crystal  symmetry  system  theory  remark  result
tetragonal Co₃PtN  P4̄m2  -  r2SCAN  not the ground state  heat of formation 0.04 eV atom⁻¹
trigonal In₂Al₂STe₃  P3m1  +2% biaxial strain parallel to (0001), zero out-of-plane strain  rev-vdW-DF2  doubtful: the gap is so narrow that the bands may be inverted  directionally averaged hole effective mass (harmonic mean) 0.204 m_0